* lone Ni ad-atom on Pt(111): transition-state theory on RPBE with r2SCAN+rVV10's prefactor (remark: the same calculation in r2SCAN+rVV10 missed its lab check on barriers) rate per path of hopping in the easiest direction (25 °C) 6.6e+08 s⁻¹, rate per path of hopping in the easiest direction (100 °C) 3.6e+09 s⁻¹, rate per path of hopping in the easiest direction (250 °C) 2.5e+10 s⁻¹, rate per path of hopping in the easiest direction (400 °C) 7.2e+10 s⁻¹
* lone Ga ad-atom on Cu(100): transition-state theory on PBEsol with r2SCAN+rVV10's prefactor (remark: the same calculation in r2SCAN+rVV10 missed its lab check on barriers) rate per path of hopping in the easiest direction (25 °C) 92000 s⁻¹, rate per path of hopping in the easiest direction (100 °C) 3.2e+06 s⁻¹, rate per path of hopping in the easiest direction (250 °C) 1.8e+08 s⁻¹, rate per path of hopping in the easiest direction (400 °C) 1.7e+09 s⁻¹
* lone Y ad-atom on Ta(110): transition-state theory on RPBE with r2SCAN+rVV10's prefactor (remark: the same calculation in r2SCAN+rVV10 missed its lab check on barriers; only a scale, as the barrier is under 3 kT) rate per path of hopping in the easiest direction (250 °C) 1.2e+11 s⁻¹, rate per path of hopping in the easiest direction (400 °C) 2e+11 s⁻¹
* single Ru adatom on the Ru/W(110) surface alloy with 25% Ru in the top layer: transition-state theory on PBEsol with r2SCAN+rVV10's prefactor (remark: not checked against measurements; the added element's arrangement is assumed) rate per path of hopping in the easiest direction (25 °C) 2e-05 s⁻¹, rate per path of hopping in the easiest direction (100 °C) 0.050 s⁻¹, rate per path of hopping in the easiest direction (250 °C) 370 s⁻¹, rate per path of hopping in the easiest direction (400 °C) 51000 s⁻¹
* single gold adatom on rhodium (111) subjected to 1.5% in-plane biaxial compression: transition-state theory on r2SCAN+rVV10 with PBEsol's prefactor (remark: not checked against measurements; the slab's magnetism may be an artefact) rate per path of hopping in the easiest direction (25 °C) 8.9e+09 s⁻¹, rate per path of hopping in the easiest direction (100 °C) 2.4e+10 s⁻¹
* a single Au adatom on Ru(0001) under 1.5% of biaxial compression: transition-state theory on PBEsol with r2SCAN+rVV10's prefactor (remark: not checked against measurements; only a scale, as the barrier is under 3 kT) rate per path of hopping in the easiest direction (250 °C) 9.2e+10 s⁻¹, rate per path of hopping in the easiest direction (400 °C) 1.6e+11 s⁻¹
* single Au atom adsorbed on the Ag(111) surface at a biaxial tensile strain of 3%: transition-state theory on PBEsol with r2SCAN+rVV10's prefactor (remark: not checked against measurements) rate per path of hopping in the easiest direction (25 °C) 2.9e+10 s⁻¹, rate per path of hopping in the easiest direction (100 °C) 6.2e+10 s⁻¹
* lone Re ad-atom on Pd(111): transition-state theory on RPBE with PBEsol's prefactor (remark: the same calculation in r2SCAN+rVV10 missed its lab check on barriers; functionals disagree on its spin; the slab's magnetism may be an artefact; only a scale, as the barrier is under 3 kT) rate per path of hopping in the easiest direction (25 °C) 3.3e+11 s⁻¹, rate per path of hopping in the easiest direction (100 °C) 5.3e+11 s⁻¹, rate per path of hopping in the easiest direction (250 °C) 9.1e+11 s⁻¹, rate per path of hopping in the easiest direction (400 °C) 1.2e+12 s⁻¹
* single silver adatom on aluminum (111) subjected to 3% in-plane biaxial compression: transition-state theory on PBEsol with r2SCAN+rVV10's prefactor (remark: not checked against measurements; only a scale, as the barrier is under 3 kT) rate per path of hopping in the easiest direction (25 °C) 1.3e+11 s⁻¹, rate per path of hopping in the easiest direction (100 °C) 2.1e+11 s⁻¹, rate per path of hopping in the easiest direction (250 °C) 3.5e+11 s⁻¹, rate per path of hopping in the easiest direction (400 °C) 4.7e+11 s⁻¹